Computed values

Task: estimate the PBEsol result for tetragonal C<sub>8</sub>Nb<sub>5</sub>W<sub>3</sub> (I4/mmm) (remark: doubtful: the cell and its end members may not have kept one structure).
Answer: energy of mixing from NbC and WC in the Fm-3m structure -22.11 meV/atom

Task: estimate the MACE-MPA-0 (machine-learned potential) result for orthorhombic AlAsGaP (Pmc2<sub>1</sub>).
Answer: volume 22 Å³/atom

Q: What does PBEsol give for a neutral Si-on-Ni antisite (site 4 of 4) in Ni4GeSi (Pmn21) (24-atom cell, from the pure elements)?
A: The defect formation energy is 1.5 eV.

Task: estimate the r²SCAN result for TiGe2O6 (C2/c).
Answer: volume 13 Å³/atom

Q: What does r2SCAN+D3(BJ) give for a (11-20) slab of trigonal As<sub>3</sub>GaIn<sub>2</sub> (P3m1) (4.3 Å film) (remark: doubtful: it includes the strain energy of another functional's geometry)?
A: The surface energy is 0.6 J/m2.

Q: What does HSE06@PBE give for rhombohedral GeSb<sub>2</sub>Se<sub>4</sub> (R3m)?
A: The calculated widest gap near the Fermi level is 0.458 eV and the calculated gap between filled and empty levels is 0.458 eV.

Q: What does r²SCAN give for trigonal TaTi<sub>2</sub>W<sub>3</sub> (P3m1)?
A: The energy of formation is -0.1 eV/atom.

Q: What does r²SCAN give for a neutral Sn vacancy (site 1 of 2) in MgCdSn2O6 (R3) (40-atom cell)?
A: The net spin moment of the cell is 4 μB and the largest spin moment on one atom is 0.572 μB.

Q: What does LDA give for Sb replacing Mg (next to 1 S and 3 Te) in trigonal Mg<sub>3</sub>S<sub>2</sub>Te (P3m1) (1 in 12) (remark: doubtful: the moment doesn't fit the electron count, so bands are partly filled on this k-mesh)?
A: The net spin moment of the cell is 0.667 μB and the largest spin moment on one atom is 0.446 μB.

Task: estimate the r²SCAN result for hexagonal Ge<sub>6</sub>MgMn<sub>6</sub> (P6/mmm) (remark: doubtful).
Answer: spin polarisation near the Fermi level -18.26 %

Q: What does LDA give for a (001) slab of tetragonal C<sub>3</sub>ScZr<sub>2</sub> (I4/mmm) (20.8 Å film)?
A: The surface energy is 2.0 J/m2.

Q: What does PBE give for tetragonal CuOsZr<sub>2</sub> (P4/mmm)?
A: The lattice constant a is 3.261 Å, the lattice constant c is 6.639 Å, the density is 10.26 g/cm³, the mean distance to the nearest neighbour is 2.838 Å and the shortest distance between two atoms is 2.835 Å.